monoclinic HfO2 (space group P21/c), substitutional C impurity at the O site, charge +1, spin 1/2, on the O site with 3 Hf at a mean 2.08 Å, about C1 symmetry, nucleus: Hf with 7 O at 2.05 to 2.24 Å, 3.03 Å from the atom with the most spin
functional: HSE06
remark: the isotropic part lacks core polarization
Hf-177 isotropic HFCC: 8.32 MHz
¹⁷⁷Hf anisotropic hyperfine parameter b (A∥ = a + 2b): 0.90 MHz